DFT results

Task: estimate the DFT-r2SCAN result for FeMn<sub>2</sub>WP<sub>4</sub> (No. 9).
Answer: magnetic moment per atom 0.50 Bohr magnetons per atom

Task: estimate the DFT-r2SCAN result for Th<sub>6</sub>Si<sub>2</sub>P (No. 140).
Answer: magnetic moment per atom 0.00 Bohr magnetons per atom

Task: estimate the DFT-r2SCAN result for beta-cryolite (trisodium hexafluoroaluminate) (No. 71).
Answer: magnetic moment per atom 0.00 Bohr magnetons per atom

Task: estimate the r2SCAN+rVV10 result for RhTeI (No. 186).
Answer: magnetic moment per atom 0.00 Bohr magnetons per atom

Task: estimate the r2SCANh result for ilmenite-type magnesium metatitanate.
Answer: magnetic moment per atom 0.00 Bohr magnetons per atom

Task: estimate the DFT-HSE06 result for Na2CaHfO4 (C2/m).
Answer: magnetic moment per atom 0.00 Bohr magnetons per atom

Q: What does DFT-r2SCAN give for Al<sub>2</sub>AgNaS<sub>4</sub> (No. 7)?
A: The magnetic moment per atom is 0.00 Bohr magnetons per atom.

Task: estimate the r2SCAN+rVV10 result for Ba2NiF6 (I4/mmm).
Answer: magnetic moment per atom 0.00 Bohr magnetons per atom

Task: estimate the DFT-r2SCAN result for MoCs<sub>3</sub>O<sub>3</sub> (No. 12).
Answer: magnetic moment per atom 0.00 Bohr magnetons per atom

Q: What does optB86b-vdW give for Pt<sub>2</sub>Te<sub>3</sub> (No. 164)?
A: The magnetic moment per atom is 0.00 Bohr magnetons per atom.

Q: What does DFT-r2SCAN give for Re<sub>4</sub>LaSi<sub>2</sub> (No. 65)?
A: The magnetic moment per atom is 0.00 Bohr magnetons per atom.

Q: What does DFT-PBE give for lanthanum orthotantalate (No. 63)?
A: The magnetic moment per atom is 0.00 Bohr magnetons per atom.